DFT results

With ωB97X-D3(BJ), we obtain for the gas-phase abstraction reaction of RhCl(PF3)2 with CH3 to give Rh(PF3)2 and CH3Cl a first product's Hirshfeld charge on rhodium of 0.07 e, an interatomic distance R(C-Cl) of the newly created bond in the second product of 1.77 angstrom, a C-Cl Mayer BO (bond formed, product 2) of 0.97 and a Hirshfeld (stockholder) charge on the second product's C atom of -0.08 e.

Calculations on the gas-phase abstraction Rh(cod)Cp + OH → Rh(cyclo[CH2CH2CHCHCH2CHCHCH])Cp + H2O (cod: 1,5-cyclooctadiene) with ωB97X-D3(BJ) yield a first product's Hirshfeld charge on rhodium of 0.35 e, an interatomic distance R(O-H) of the newly created bond in the second product of 0.96 angstrom, an O-H Mayer BO (bond formed, product 2) of 1.00 and a Hirshfeld (stockholder) charge on the second product's O atom of -0.33 e.

Calculations on the gas-phase abstraction RhF6 + SiH3 → RhF5 + SiH3F with ωB97X-D3(BJ) yield a first product's Hirshfeld charge on rhodium of 0.99 e, an interatomic distance R(Si-F) of the newly created bond in the second product of 1.61 angstrom, a Si-F Mayer BO (bond formed, product 2) of 1.06 and a Hirshfeld (stockholder) charge on the second product's Si atom of 0.43 e.

With ωB97X-D3(BJ), we obtain for the gas-phase abstraction reaction of RhCl(CO)2 with SiH3 to give Rh(CO)2 and SiH3Cl a first product's Hirshfeld charge on rhodium of 0.03 e, an interatomic distance R(Si-Cl) of the newly created bond in the second product of 2.05 angstrom, a Si-Cl Mayer BO (bond formed, product 2) of 1.13 and a Hirshfeld (stockholder) charge on the second product's Si atom of 0.34 e.